DFT results

With LDA, we obtain for tetragonal gamma-LiAlO2 a reciprocal of the direction-averaged inverse hole effective mass of 2.475 m_e. With LDA, we obtain for Sc4In2GaAlN8 [Cm] (+4.5% uniaxial strain along [010], other dimensions held) a reciprocal of the direction-averaged inverse hole effective mass of 0.566 m_e.